Simulation summary

## isolated neutral Sn–Ir atom pair, zero of energy at infinitely separated atoms, lowest electronic state obtained
scalar-relativistic r²SCAN results
remark: not checked against measurements
V(r = 0.9 Å): 477.7 eV
V(r = 1 Å): 302.0 eV

## an isolated pair of neutral He and Mn atoms, lowest electronic state found, relative to the separate atoms
scalar-relativistic CCSD(T) results
remark: not checked against measurements
V(r = 0.05 Å): 10026.7 eV
V(r = 0.07 Å): 6346.4 eV
V(r = 0.1 Å): 3756.1 eV
V(r = 0.125 Å): 2650.2 eV
V(r = 0.15 Å): 1966.8 eV
V(r = 0.2 Å): 1180.5 eV

## isolated neutral As–Xe atom pair, zero of energy at infinitely separated atoms, lowest electronic state obtained
scalar-relativistic ωB97M-V results
remark: not checked against measurements
V(r = 0.3 Å): 10472.8 eV
V(r = 0.35 Å): 7116.4 eV
V(r = 0.4 Å): 4975.1 eV
V(r = 0.45 Å): 3503.4 eV
V(r = 0.5 Å): 2546.8 eV
V(r = 0.6 Å): 1451.6 eV

## isolated neutral Ne–Tl atom pair, zero of energy at infinitely separated atoms, lowest electronic state obtained
scalar-relativistic CCSD(T) results
remark: not checked against measurements
V(r = 0.25 Å): 7798.3 eV
V(r = 0.3 Å): 5012.4 eV
V(r = 0.35 Å): 3384.4 eV
V(r = 0.4 Å): 2376.5 eV
V(r = 0.45 Å): 1711.7 eV
V(r = 0.5 Å): 1252.9 eV

## isolated neutral B–Re atom pair, zero of energy at infinitely separated atoms, lowest electronic state obtained
scalar-relativistic Hartree-Fock results
remark: not checked against measurements
V(r = 0.2 Å): 5996.1 eV
V(r = 0.25 Å): 3651.8 eV
V(r = 0.3 Å): 2387.1 eV
V(r = 0.35 Å): 1622.0 eV
V(r = 0.4 Å): 1129.1 eV
V(r = 0.45 Å): 804.8 eV

## isolated neutral F–Zr atom pair, zero of energy at infinitely separated atoms, lowest electronic state obtained
scalar-relativistic Hartree-Fock results
remark: not checked against measurements
V(r = 0.45 Å): 1001.5 eV
V(r = 0.5 Å): 749.0 eV
V(r = 0.6 Å): 428.5 eV
V(r = 0.7 Å): 242.0 eV
V(r = 0.8 Å): 137.7 eV
V(r = 0.9 Å): 80.17 eV

## isolated neutral Sn–Pt atom pair, zero of energy at infinitely separated atoms, lowest electronic state obtained
scalar-relativistic LDA results
remark: not checked against measurements; lacks spin-orbit coupling, which matters here
V(r = 1.8 Å): 1.901 eV
V(r = 2 Å): -3.746 eV
V(r = 2.2 Å): -5.592 eV

## isolated neutral Ga–As atom pair, zero of energy at infinitely separated atoms, lowest electronic state obtained
scalar-relativistic ωB97M-V results
remark: not checked against measurements
V(r = 2 Å): -0.903 eV
V(r = 2.2 Å): -1.618 eV